[HSE06 hybrid DFT] wurtzite AlN carrying Mg on the cation sublattice at 4.17% site occupancy and O on the anion sublattice at 4.17% site occupancy, stress-free, one quasi-random Al46Mg2N46O2 cell, single domain (remark: the same calculation in r2SCAN+rVV10 missed its lab check): 33 component of the piezoelectric strain tensor d = 5.8 pm/V, 31 component of the piezoelectric strain tensor d = -2.3 pm/V, 15 component of the piezoelectric strain tensor d = -2.7 pm/V, piezoelectric strain coefficient d33,f of a laterally clamped film, along c = 4.35 pm/V
[r2SCAN+rVV10] polar orthorhombic (Pca21) ZrO2 with Y on 3.12% of the cation sites, Sc on 3.12% of the cation sites and compensating vacancies on 1.56% of the O sites, stress-free, one quasi-random Zr30YScO63 cell, single domain, axis 1 the long one and 3 along the polarization as counted from fluorite (remark: not checked against measurements): 33 component of the piezoelectric strain tensor d = -2.4 pm/V, 31 component of the piezoelectric strain tensor d = -1.8 pm/V, 32 component of the piezoelectric strain tensor d = -2.9 pm/V, 15 component of the piezoelectric strain tensor d = -2.4 pm/V, 24 component of the piezoelectric strain tensor d = 8.9 pm/V, piezoelectric strain coefficient d33,f of a laterally clamped film, along c = -3.90 pm/V
[r2SCAN meta-GGA] Pca2_1 HfO2:Zr (75% of cation sites) with the dopants placed in successive adjacent cation planes perpendicular to the polar phase's c axis, stress-free, Zr24Hf8O64 cell, single domain, axis 1 the long one and 3 along the polarization as counted from fluorite (remark: not checked against measurements): 33 component of the piezoelectric strain tensor d = -1.8 pm/V, 31 component of the piezoelectric strain tensor d = -3.7 pm/V, 32 component of the piezoelectric strain tensor d = -2.6 pm/V, 15 component of the piezoelectric strain tensor d = -3.5 pm/V, 24 component of the piezoelectric strain tensor d = 8.0 pm/V, piezoelectric strain coefficient d33,f of a laterally clamped film, along c = -3.66 pm/V
[DFT (PBEsol)] wurtzite AlN with Yb on 33.3% of the cation sites, stress-free, one quasi-random Al32Yb16N48 cell, single domain (remark: the same calculation in r2SCAN+rVV10 missed its lab check): 33 component of the piezoelectric strain tensor d = 21.2 pm/V, 31 component of the piezoelectric strain tensor d = -8.6 pm/V, 15 component of the piezoelectric strain tensor d = -4.2 pm/V, piezoelectric strain coefficient d33,f of a laterally clamped film, along c = 10.92 pm/V
[r2SCAN+rVV10] w-GaN:Yb with Yb at 8.33% of cation sites, stress-free, one quasi-random Ga44Yb4N48 cell, single domain (remark: this method missed its lab check): 33 component of the piezoelectric strain tensor d = 4.6 pm/V, 31 component of the piezoelectric strain tensor d = -2.2 pm/V, 15 component of the piezoelectric strain tensor d = -3.5 pm/V, piezoelectric strain coefficient d33,f of a laterally clamped film, along c = 3.18 pm/V
[r2SCAN+rVV10] polar orthorhombic (Pca21) HfO2 with Al on 12.5% of the cation sites and compensating vacancies on 3.12% of the O sites, with the dopants clustered on neighbouring sites, stress-free, Hf28Al4O62 cell, single domain, axis 1 the long one and 3 along the polarization as counted from fluorite (remark: not checked against measurements): 33 component of the piezoelectric strain tensor d = -3.0 pm/V, 31 component of the piezoelectric strain tensor d = -3.4 pm/V, 32 component of the piezoelectric strain tensor d = -0.7 pm/V, 15 component of the piezoelectric strain tensor d = -3.7 pm/V, 24 component of the piezoelectric strain tensor d = 5.1 pm/V, piezoelectric strain coefficient d33,f of a laterally clamped film, along c = -4.03 pm/V
[r2SCAN meta-GGA] Hf0.5Zr0.5O2:Si (Pca2₁, Si on 6.25% of cation sites), stress-free, one quasi-random Hf15Zr15Si2O64 cell, single domain, axis 1 the long one and 3 along the polarization as counted from fluorite (remark: not checked against measurements; uncertain, as one strain is very soft): 33 component of the piezoelectric strain tensor d = -22.6 pm/V, 31 component of the piezoelectric strain tensor d = -37.6 pm/V, 32 component of the piezoelectric strain tensor d = 8.2 pm/V, 15 component of the piezoelectric strain tensor d = -625.1 pm/V, 24 component of the piezoelectric strain tensor d = 16.6 pm/V
[HSE06 hybrid DFT] AlN (wurtzite), Ca content 16.7% and Ge content 16.7% of cation sites, stress-free, one quasi-random Al32Ca8Ge8N48 cell, single domain (remark: the same calculation in r2SCAN+rVV10 missed its lab check): 33 component of the piezoelectric strain tensor d = 5.6 pm/V, 31 component of the piezoelectric strain tensor d = -2.6 pm/V, 15 component of the piezoelectric strain tensor d = -3.9 pm/V, piezoelectric strain coefficient d33,f of a laterally clamped film, along c = 3.81 pm/V